Calculated properties

According to r²SCAN, Ag on Si's site in 3C-SiC [F-43m] (net spin 2 μB at charge -1 and 1 μB at charge -2) (remark: the spin is unsure; one charge would lose its carrier to a band; such values missed their lab check) has an effective phonon energy (charge -1, along the -1/-2 configuration coordinate) of 54 meV, a relaxation energy (charge -2, from the geometry of charge -1) of 0.22 eV, a Huang Rhys factor (charge -2, from the geometry of charge -1) of 3.2 and an effective phonon energy (charge -2, along the -1/-2 configuration coordinate) of 56 meV. According to ωB97M-V/C-PCM//B3LYP-D4, Mo-O bond breaking by acid hydrolysis (H3O⁺, aqueous) in the MoO2(OH)-OMoO2OH cluster model of MoO3 (2 further explicit waters, etchant at 1 mol/L, hydrolysis) (remark: this method missed its lab check; the change with temperature is unreliable; the metal has fewer neighbors than in many solids, so may react far more easily than its film; the metal may hold too few waters; ωB97M-V's barriers on metals are below measured ones; forms with a further bridge, which can be much lower, were left out) has a log10 of the Eyring rate per bond in s⁻¹ (80 °C, 1 mol/L of etchant) of 6.5 and a log10 of the Eyring rate per bond in s⁻¹ (160 °C, 1 mol/L of etchant) of 6.0. At the r2SCAN+rVV10 level, W_5 supported on CH3-passivated Si(111), every top-layer Si atom capped by a single CH3 (lowest form found, unreacted with the surface) (remark: this method missed its lab check; the intact adatom is only metastable; rests on an intact structure that is metastable against reacting with the surface) shows a binding energy per atom against isolated adatoms (positive if bound) of 3.84 eV. At the rev-vdW-DF2 level, a parallel-aligned van der Waals bilayer of WGe2N4 with an AbBcBbA bottom layer and a BcCaCcB top layer (sites lettered from the bottom, anions in capitals) (remark: not checked against measurements) shows a valence band maximum relative to the vacuum above of -5.390 eV and a conduction band minimum relative to the vacuum above of -4.242 eV. At the rev-vdW-DF2 with HSE06 band edges level, a Ga dopant on a Zn site (Ga_Zn) in cubic ZnS (with the pure elements as reservoirs) (remark: not checked against measurements) shows a formation energy with Fermi level in mid gap of 0.45 eV and a most stable charge with Fermi level in mid gap of 1 e. According to PBEsol on HSE06 geometries, the F-N pair (F_O–N_O) in HfSiO4 [I4_1/amd, #141] (charge -1, spin 1/2, about Cs symmetry, nucleus: O with 1 Si at 1.66 Å and 2 Hf at 2.14 Å, 2.7 Å from the atom with the most spin) (remark: this charge is never the stable one) has an isotropic ¹⁷O hyperfine coupling a of -78.7 MHz, an axial ¹⁷O hyperfine coupling b (A∥ = a + 2b) of -10.4 MHz, a quadrupole coupling eQVzz/h of ¹⁷O of -2.36 MHz and a net spin on the atom (in its Voronoi cell) of 0.084 electrons. At the HSE06 level, monoclinic (P21/c) Hf0.5Zr0.5O2 where La occupies 3.12% of the cation sites and H occupies 1.56% of the anion sites (stress-free, one quasi-random Zr16Hf15LaO63H cell) shows a mean static permittivity (at fixed strain) of 18.5, a lowest principal static permittivity (at fixed strain) of 15.6, a middle principal static permittivity (at fixed strain) of 19.1 and a highest principal static permittivity (at fixed strain) of 20.7. According to HISS, V_O + H near the interface of o-Hf0.5Zr0.5O2(100) on amorphous SiO2 (0.7 Å into the orthorhombic Hf0.5Zr0.5O2 from interface 1) (remark: one site in one model; the defect moves or rebonds away from this site; the passivant doesn't stay bonded at the defect; includes a wider rearrangement of the stack; its depth differs with its charge; not checked against measurements) has a binding energy (positive if bound) relative to a free H atom (Fermi level at mid-gap of orthorhombic Hf0.5Zr0.5O2) of 3.07 eV. At the r²SCAN level, interstitial Si in AlSb [F-43m] (charge +2) shows an on-site force constant of Si (in any direction) of 2.5 eV/Å². At the HSE06//r2SCAN+rVV10 level, the removal of one surface atom as GaCl(g) on initially clean GaAs(110) with 2.2 adsorbed HCl molecules per nm² (1.35 nm² cell) (remark: not checked against measurements; an upper bound) shows a removal energy (at the easiest site found, with any ligands taken from the surface) of 2.53 eV. According to r²SCAN, a Pt dopant on a Zr site (Pt_Zr) in m-ZrO2 (net spin 1 μB at charge -1 and 0 μB at charge -2, in a metastable form at charge -1) (remark: one charge is never the lowest (negative U); the carrier changes its orbital on the way; the host also self-traps holes; such barriers missed their lab check, and real ones can be far lower) has a Marcus capture barrier (hole capture at charge -2) of 0.13 eV. According to r²SCAN, an O atom (bonded to 2 In and 1 Zn; 3.63 Å from the defect) at an O vacancy holding two H (charge 0; as two H on metals; the missing O was bonded to 3 In; nearest metals In at 1.9 Å, In at 2.3 Å, In at 2.4 Å, Zn at 3.2 Å and Zn at 3.3 Å) in amorphous In-Zn oxide (In:Zn = 1:1) (remark: not checked against measurements; a learned potential made the glass; includes a lasting rearrangement of the glass; with the core hole its sign may differ) has an initial-state O 1s binding-energy shift (relative to its element's mean in the defect-free film) of 0.10 eV and an initial-state O 1s binding-energy shift (relative to the same atom without the defect) of 0.03 eV. At the rev-vdW-DF2 on r2SCAN+rVV10 geometries level, one F atom on free-standing graphene with a divacancy whose 4 rim atoms each carry one H (remark: barely checked against measurements) shows a binding energy (at its deepest site, against the free atom, positive if bound) of 2.79 eV, an energy relative to ½ F2 (at its deepest site) of -1.61 eV and an energy relative to an adatom on the pristine sheet (at its deepest site) of -0.90 eV. At the binary-encounter-Bethe (BEB) theory on G0W0 levels//ωB97X-D3(BJ) level, gaseous GaMe3(PH3) (name: trimethyl(phosphine)gallium) (remark: not checked against measurements) shows a total electron-impact ionization cross section at 70 eV of 18.6 Å², a total electron-impact ionization cross section at 100 eV of 17.8 Å², a total electron-impact ionization cross section at 200 eV of 14.0 Å², a total electron-impact ionization cross section at 500 eV of 8.26 Å² and a total electron-impact ionization cross section at 1000 eV of 5.07 Å². At the harmonic transition-state theory on r2SCAN+rVV10//rev-vdW-DF2 level, the surface reaction HCHO_ads → CH2_ads + O_ads on Mo(110) with 1.7 × 10¹⁴ cm⁻² of preadsorbed C6H6 (1.75 nm² cell) (remark: the same calculation in rev-vdW-DF2 missed its lab check on clean surfaces' barriers; any barrier to entering the layer is left out) shows a log10 of the reaction probability per collision from the gas (300 °C, if the layer doesn't block it) of 0.0. According to r2SCAN+rVV10 on r2SCAN geometries, an extra Co atom in amorphous SrTiO3 (charge +2, Fermi level at mid-gap, mean over cells' lowest sites) (remark: not checked against measurements; a learned potential made the glass) has a solution energy (against bulk Co) of -0.15 eV and a solution energy (against a free Co atom) of -5.04 eV. According to HSE06 on r2SCAN geometries, Hf on Ge's site at the Lomer edge dislocation in Ge [Fd-3m, #227] (Burgers vector 1/2⟨110⟩, line along ⟨110⟩, glide plane (001), core structure: 5/7 ring, one defect per 16.1 Å of line) (remark: the same calculation in r2SCAN missed its lab check in Si; may be much too strong, as the cell's other dislocations add to the shear; an electronic state is unsure; the crystal between the cell's cores is strongly sheared) has a binding energy to the dislocation (positive if they attract, charge 0) of 1.36 eV. At the rev-vdW-DF2 level, the in-layer B interstitial in free-standing InSe monolayer (remark: such values missed their lab check) shows a transition level above valence band (+2/+1) of -0.92 eV, a transition level below conduction band (+2/+1) of 2.38 eV and a transition level relative to the vacuum level (+2/+1) of -7.08 eV. At the RPBE-D3(0) on r2SCAN+rVV10 geometries level, the system of one Si atom and an unsupported 1H-WS2 monolayer with one vacant S site in its upper face (remark: r2SCAN+rVV10 missed the one such barrier measured; bonds of the sheet break open; partly strain, at r2SCAN+rVV10's lattice constant) shows an energy relative to the free atom (at the transition state for passing through) of 0.86 eV and an energy relative to an adatom on the pristine sheet (at the transition state for passing through) of 2.27 eV. At the r2SCAN+rVV10 level, the band of the skeletal bend at C bonded to three C and Ru (the lower in wavenumber of 2 such; 2 modes per cell) at the reacting site after the step Ru(dmbd)(CO)3 → Ru(dmbd)(CO)2* + CO* (dmbd = 2,3-dimethylbutadiene) on clean Al(111) surface (1.1 nm² cell) (remark: such values missed their lab check in r2SCAN+rVV10; the product may have lower forms) shows a harmonic wavenumber (intensity-weighted mean) of 416 cm-1 and a harmonic wavenumber with D in place of H of 373 cm-1. At the r2SCAN on r2SCAN+rVV10 geometries level, a C atom (bonded to 3 H and O) of intact adsorbed MeOH on aminated (001) surface of monoclinic HfO2 with 3.8 bridging NH2 and 3.8 bridging OH groups per nm² (coverage 0.95 per nm²) (remark: the surface is metastable, as it has a lower form) shows a Bader charge of C (ground state) of 0.51 e, a Bader charge of C (with the core hole, counting its charge) of -0.60 e and an adsorbate's gain of Bader electrons with the core hole (which overstates the charge transfer) of 0.13. At the PBEsol level, Pt [Fm-3m] (in shear on (110) along [1-10], other stresses relaxed) (remark: the same calculation in r2SCAN missed its lab check; sensitive to the electronic smearing; in r2SCAN an instability sets in before the peak) shows an ideal shear strength (first peak of the true stress) of 4.80 GPa. At the HSE06 level, a V_O–2H complex near the interface of the HfO2/SiO2 stack with Si0.75Ge0.25(001) strained to Si (1.3 Å into the amorphous SiO2 from interface 1, the upper (001) face of Si0.75Ge0.25 against SiO2) (remark: one site in one model; the passivant doesn't stay bonded at the defect; its depth differs with its charge) shows a net spin moment (charge state +1) of 1 μB and a largest Hirshfeld spin of one atom, on Si (charge state +1) of 0.32 μB. According to PBE0-D3(BJ) on r2SCAN+rVV10 geometries, one Ne atom in amorphous phase of ZrSiO4 (at one cell's lowest site, centred 2.48 Å from the nearest atom of the undisturbed glass, closest contact Ne to O 2.60 Å) (remark: not checked against measurements; a learned potential made the glass) has a solution energy (from the free gas, negative if bound) of 0.08 eV. According to RPBE, lattice diffusion of P in fcc Rh (remark: the same calculation in r2SCAN missed its lab check) has a migration barrier of the pair of substitutional P and a vacancy on Rh sites of 0.65 eV and a migration barrier of the P interstitial or interstitialcy of 1.97 eV. At the PBEsol ΔSCF on r2SCAN+rVV10 geometries level, a surface Zn atom (bonded to 3 O, and to Cl of the adsorbate; 1.6 Å below the adsorbate-free surface's top heavy atom) beside reacted SiMe3Cl (split into C3H10OSi (with OH from the slab, with no bond to the surface) and Cl (on Zn)) on ZnO(10-10) (wurtzite), hydroxylated, with 3.0 terminal OH/nm², 3.0 bridging OH/nm² and 3.0 H2O/nm² (coverage 0.75 per nm²) (remark: its lab check passed, but had no case like this; other products may be lower) shows a core-level Zn 2p3/2 binding-energy shift (relative to the substrate's own line) of 0.58 eV. According to r2SCAN on r2SCAN+rVV10 geometries, one HF molecule in SiOₓ glass (x = 1.75, simulated as Si40O70) (at one cell's lowest site, centred 2.53 Å from the nearest atom of the undisturbed glass, closest contact H to O 1.64 Å) (remark: not checked against measurements; the glass is a bond-switching model) has a solution energy (from the free gas, negative if bound) of -0.43 eV. At the r2SCAN+rVV10 level, the band of the Si-O stretch of OH bonded to Hf and Si (mixed with the torsion of OH bonded to Si; 2 modes per cell) at the reacting site before the step Hf-O-H* + ZnEt2 → Hf-O-ZnEt* + C2H6 (earlier: HfCl4 binds at O-H and loses Cl as HCl, then H2O replaces the grafted group's Cl with OH, releasing HCl (three times)) on (101) surface of α-cristobalite SiO2 with 4.9 Q³ silanols/nm² (1.6 nm² cell) shows a mean length of the stretching bonds of 1.668 Å, a Cartesian force constant between the bond's two atoms (along the bond) of 19.9 eV/Å² and a share of the named motion in the band of 47 %. According to rev-vdW-DF2, the reaction AlH(CH3)2* → AlH(CH3)* + CH3* on Al/Ni-terminated NiAl(110) precovered with 2.4 dmap per nm² (1.64 nm² cell, dmap: 1-dimethylamino-2-propoxide) (remark: this method missed its lab check on clean surfaces' barriers; the layer rearranges into a higher form than its reference, and a lower one may exist; an adsorbed state may be short-lived; the layer has a lower arrangement that the search missed) has an activation barrier from the adsorbed reactant of 0.76 eV. At the r2SCAN+rVV10//rev-vdW-DF2 level, the reaction Ni(Me-amd)* → Ni(CH3NC(CH3)NCH2)* + H* on Ni/Si-terminated NiSi(010) (axes b < a < c) (Me-amd: N,N'-dimethylacetamidinate) (remark: this method puts whole depositions too far uphill) shows a reaction energy (each species adsorbed separately) of -0.65 eV. At the PBEsol level, the band of the O-H stretch of hydrogen-bonded OH bonded to Ga and In (one mode per cell) at the reacting site before the step O-H* + MoO2Cl2 → O-MoO2Cl* + HCl on amorphous InGaZnO4 with 6.9 OH per nm² (1.2 nm² cell) (remark: not checked against measurements; one small patch, and a learned potential made the glass) shows an infrared intensity (per cell, field normal to the surface) of 8.9 km/mol. At the r2SCAN ΔSCF on HSE06 geometries level, an O atom (bonded to 2 Al at 1.79 to 1.81 Å and 1 Zn at 1.92 Å; bonded to the added Zn; 5.2 Å into the amorphous Al2O3 from the interface) at Zn on Al's site (charge -1; 5.2 Å into the amorphous Al2O3 from the interface) in a stack of amorphous Al2O3 on amorphous InGaZn4O7 (remark: atoms' shifts narrowly missed their lab check; one small model of the interface) shows a core-level O 1s binding-energy shift (relative to the same atom without the defect) of -1.14 eV.